{"formula": "alpha-quartz SiO2", "case": "vacancy-Mg pair (V(O)–Mg(Si)), net spin 1 μB at charge +1 and 0 μB at charge 0", "xc": "DD-r²SCAN", "remark": "from an extrapolated curve; such barriers missed their lab check, and real ones can be far lower", "classical hole capture barrier at charge 0 from the configuration coordinate diagram [eV]": 0.55}
{"formula": "β-Ga2O3", "sg": "C2/m", "case": "interstitial Ni, charge +2, 2 unpaired electrons, no free-carrier scattering, 1e20 defects/cm³, averaged over directions", "xc": "HSE06 (partly with r²SCAN force constants) + T-matrix and Boltzmann transport", "remark": "the same calculation in r2SCAN missed its lab check on dopants that give free carriers; the defect's scattering is probably a little low; leaves out scattering by the defect's spin or reorientation; probably a little high, from the phonon mesh", "lattice thermal conductivity reduction at 300 K [%]": 24, "additional thermal resistivity at 300 K [m K/kW]": 19}
{"formula": "A-type La2O3", "case": "vacancy-Sr pair (V(O)–Sr(La)), charge 0, spin 1/2, on the O site with 6 La at a mean 2.73 Å, about Cs symmetry, nucleus: La with 7 O at 2.35 to 2.73 Å, 3.82 Å from the atom with the most spin, mean of 2 alike", "xc": "PBEsol on HSE06 geometries", "remark": "the isotropic part lacks core polarization", "¹³⁹La Fermi contact hyperfine coupling [MHz]": 13.8, "axial component T of the ¹³⁹La A-tensor (A∥ = a_iso + 2T) [MHz]": 0.17}
{"formula": "PtSi", "sg": "Pnma, no. 62", "case": "freestanding (100) thin film (t = 1.68 nm), 24 atomic layers, both faces Si-terminated and cut 0.96 Å above the next Pt layer, 300 K, current along [001]", "xc": "RPBE on rescaled r²SCAN geometries", "remark": "not checked against measurements", "width-normalized ballistic conductance [G₀/nm]": 7.93, "G_ballistic/A [×10¹⁵ S/m²]": 0.361, "specific ballistic conductance (G/A) divided by its bulk value": 0.940, "electrical conductivity normalized to the bulk value for the same constant relaxation time": 0.680}
{"formula": "breaking of the Ge-O bond in a cluster model of GeO2, Ge(OH)F2-OGe(OH)3, on reaction with H3PO4 in the aqueous phase", "case": "3 further explicit waters, etchant at 1 mol/L, associative path", "xc": "ωB97M-V/C-PCM//B3LYP-D4", "remark": "this method missed its lab check", "ΔG(INT4) vs. separated reactants (adduct, 25 °C) [kJ mol⁻¹]": -15.5}
{"formula": "pristine Re(0001)", "case": "ordered monolayer of the carboxylic acid C7H6O2 (R-COOH → RCOO* + ½ H2, R = phenyl), 4.36 molecules per nm², 2 per cell", "xc": "r²SCAN+rVV10 on rev-vdW-DF2 geometries", "remark": "not checked against measurements", "surface work function prior to functionalisation [eV]": 5.17}
{"formula": "Ga at the Σ13 (320)[001] symmetric tilt grain boundary in fcc Cu", "case": "one solute atom per 0.69 nm²", "xc": "RPBE", "remark": "only its sign in r2SCAN was checked against measurements", "Rice-Wang change in cleavage work per impurity atom (negative when embrittling), impurity left in place on cleavage [eV]": -0.18}
{"formula": "surface reaction N2H4(ads) → 2 NH2(ads) on Ir(111) with CO preadsorbed at a coverage of 7.8 nm⁻²", "case": "1.03 nm² cell", "xc": "optB88-vdW//rev-vdW-DF2", "remark": "not checked against measurements; the layer rearranges into a higher form than its reference, and a lower one may exist", "surface reaction energy ΔE, each adsorbate in its own cell [eV]": -0.78}
{"formula": "hydrogen-terminated silicon (110) with one Si-H bond per top-layer atom", "case": "etch step (*Si)(*SiH)2Si• + CF3I(g) → (*Si)(*SiH)2SiI + CF3(g) (the dangling bond taking I from CF3I), 1.25 nm² cell", "xc": "transition-state theory on HSE06-D3(BJ)//r²SCAN+rVV10 with a ωB97M-V cluster correction", "remark": "r2SCAN+rVV10 missed its lab check on barriers; a barrierless path may exist; semilocal DFT tends to lower or remove radicals' barriers; the saddle may be that of another motion", "decadic logarithm of the barrier-crossing frequency per vacant site in s⁻¹ from the gas at 1 Torr and 250 °C": 3.2, "decadic logarithm of the barrier-crossing frequency per vacant site in s⁻¹ from the gas at 1 Torr and 600 °C": 2.6}
{"formula": "a single Pd adatom at a close-packed step of Al(100)", "xc": "r²SCAN+rVV10", "relative energy of the lower-edge step site (terrace = 0) [eV]": -0.307}
{"formula": "Sb occupying Si sites at the coincidence-lattice interface of tetragonal MoSi2(110) against Ta-terminated TaN(0001) (WC structure)", "case": "most stable site, one solute atom per 0.71 nm², matched at 4:9 surface cells, rotated by 0.1°, TaN strained by 2.8% and 2.5%", "xc": "DFT-r2SCAN", "remark": "an idealized interface, with no sites tried inside the TaN", "solute-to-nearest-Si distance for the Sb solute [Å]": 2.65, "solute-to-nearest-Mo distance for the Sb solute [Å]": 2.69, "solute-to-nearest-Ta distance for the Sb solute [Å]": 2.77, "Bader charge of the antimony solute [e]": -0.33, "Voronoi volume of the Sb solute [Å3]": 15.6}
{"formula": "monoclinic ZrO2", "sg": "P21/c, no. 14", "case": "Rh substituting for Zr (Rh(Zr)), charge 0, spin 1/2, about C1 symmetry, nucleus: Zr with 7 O at 2.06 to 2.28 Å, 3.41 Å from the atom with the most spin", "xc": "DFT-HSE06", "remark": "hardly checked against measurements for such a metal; the isotropic part is numerically unsure by about 3 MHz; the isotropic part lacks core polarization", "⁹¹Zr hyperfine interaction tensor eigenvalue closest to zero [MHz]": -4.59, "A(⁹¹Zr) principal value (middle in magnitude) [MHz]": -4.93, "⁹¹Zr principal hyperfine coupling constant of largest magnitude [MHz]": -7.28}
{"formula": "amorphous GaZnO_x (Ga/Zn = 1/5)", "case": "O atom (bonded to 1 Ga and 3 Zn; 3.99 Å from the defect) at interstitial H (charge -1; as a hydroxyl; nearest metals Zn at 2.5 Å, Zn at 2.6 Å, Zn at 2.7 Å, Zn at 2.8 Å and Zn at 2.9 Å)", "xc": "DFT-r2SCAN", "remark": "such values missed their lab check; a learned potential made the glass; metals trap two of the electrons, and in HSE06 such forms are almost never as stable as charge +1; includes a lasting rearrangement of the glass", "electric quadrupole coupling constant C_Q of the O-17 nucleus [MHz]": -2.45, "EFG asymmetry parameter η": 0.63}
{"formula": "TiF4* on Al-terminated Al3Ti(110) precovered by C2H5* at 5.7 nm⁻²", "case": "1.4 nm² cell", "xc": "optB88-vdW//rev-vdW-DF2", "remark": "the same calculation in rev-vdW-DF2 missed its lab check on clean surfaces; the surface itself rearranges; the layer rearranges into a higher form than its reference, and a lower one may exist; an adsorbed state may be short-lived", "adsorption energy E_ads (negative = bound) [eV]": -0.84, "shift in adsorption energy vs. the clean surface (positive if weaker) [eV]": 1.63}
{"formula": "clean Si0.25Ge0.75(001)-2×1", "case": "band of the wag of PH2 bonded to Si (one mode per cell) at the reacting site after the step PH3(g) → PH2* + H* (at the two atoms of one dimer (bare Si and bare Si)), 2.5 nm² cell", "xc": "rev-vdW-DF2", "remark": "not checked against measurements; the product may have lower forms", "IR intensity per cell with the field normal to the surface [km/mol]": 1.6}
{"formula": "amorphous 1:2:1 indium-gallium-zinc oxide", "case": "O atom (bonded to 3 Ga at 1.84 to 1.98 Å), defect-free, quenched sample 5", "xc": "LAK on r²SCAN geometries", "remark": "such values missed their lab check; a learned potential made the glass", "electric quadrupole coupling constant C_Q of the O-17 nucleus [MHz]": 5.20}
{"formula": "freestanding (010)-oriented Hf0.5Zr0.5O2 thin film 6 cation layers thick, cut from the ferroelectric orthorhombic Pca2_1 phase", "case": "polar axis c, Hf and Zr in alternate planes, bare", "xc": "HSE06 on r²SCAN+rVV10 geometries", "remark": "not checked against measurements; it may have no barrier to the lower form; only metastable", "surface energy (mean of both faces) [J/m^2]": 1.83, "energy above the bulk monoclinic (P21/c) polymorph [meV per cation]": 571.8, "absolute value of the vacuum-level discontinuity across the film [eV]": 0.00}
{"formula": "amorphous Na2Si2O5", "case": "reaction Na-O + NH3 → Na-NH2 + H-O of one molecule with one Na-O bond, at one 2.33 Å bond picked as typical, with the attacked Na bonded to 5 O, and the leaving O to 1 Si and 3 Na at angles of 94°, 101° and 113° to the bond", "xc": "PBE0-D3(BJ) on r²SCAN+rVV10 geometries", "remark": "a learned potential made the glass; the attacked bond doesn't fully break", "calculated transition-state band gap at Γ [eV]": 4.35, "calculated Γ-point electronic gap of the cell in the reaction's final state [eV]": 3.99}
{"formula": "encounter complex for gas-phase conversion of RuCl2(CO)3 and Al(CH3)3 into Ru(CH3)Cl(CO)3 and Al(CH3)2Cl by ligand exchange", "case": "singlet", "xc": "PW6B95-D3(BJ)//ωB97X-D3(BJ)", "remark": "not checked against measurements", "ΔH_298 with respect to the isolated reactants [kJ mol⁻¹]": -53.2}
{"formula": "V_N–Cl complex near the Si3N4/polar Al0.25Ga0.75N interface", "case": "1.2 Å into the amorphous Si3N4 from interface 1, the metal face, (0001), of Al0.25Ga0.75N against Si3N4", "xc": "DFT-r2SCAN", "remark": "one site in one model; a metastable level in HSE06; includes a wider rearrangement of the stack; the same calculation in HSE06 missed its lab check", "(+1/0) charge transition level above the VBM of Al0.25Ga0.75N [eV]": 2.18}
{"formula": "amorphous GaZnO_x (Ga/Zn = 1/2)", "case": "O atom (bonded to 1 Ga and 2 Zn; 2.42 Å from the defect) at interstitial H (charge +1; as a hydroxyl; nearest metals Zn at 2.4 Å, Zn at 2.5 Å, Zn at 2.6 Å, Zn at 3.2 Å and Zn at 3.2 Å)", "xc": "LAK on r²SCAN geometries", "remark": "such values missed their lab check; a learned potential made the glass", "electric quadrupole coupling constant C_Q of the O-17 nucleus [MHz]": -5.23}
{"formula": "TS geometry for migration of atomic fluorine into the TaSi2(10-12) surface terminated by Si", "case": "the most weakly bound atom of an adsorbed layer of 9.8 F atoms/nm² (10 per cell), with the others left on the surface, between its most stable site up to 2.15 Å deep and that 2.15 to 4.3 Å deep", "xc": "rev-vdW-DF2", "remark": "the layer reconstructs the surface, and other reconstructions may be lower; the saddle leads to a state with a displaced host atom", "maximum displacement of a substrate atom due to all F atoms in the supercell [Å]": 2.00, "energy needed to deform the host lattice to accommodate all F atoms in the cell [eV]": 5.79}
{"formula": "a-HfOF2", "case": "reaction Hf* + NH3(g) → Hf(NH3)* at a top Hf atom (originally bonded to 6 F), 1.39 nm² cell", "xc": "HSE06-D3(BJ)//r²SCAN+rVV10", "remark": "not checked against measurements; a state may be metastable; one site of one small amorphous model", "ΔE_uptake of the ligand [eV]": -1.36}
{"formula": "amorphous In-Ga-Zn oxide (In:Ga:Zn = 2:3:1)", "case": "O atom (bonded to 3 In and 1 Zn; 2.61 Å from the defect) at an O vacancy holding one H (charge +1; as H on metal; the missing O was bonded to 3 In and 1 Ga; nearest metals In at 2.3 Å, In at 2.4 Å, Ga at 2.4 Å, In at 2.5 Å and Ga at 2.8 Å)", "xc": "LAK on r²SCAN geometries", "remark": "such values missed their lab check; a learned potential made the glass", "electric quadrupole coupling constant C_Q of the O-17 nucleus [MHz]": -3.04}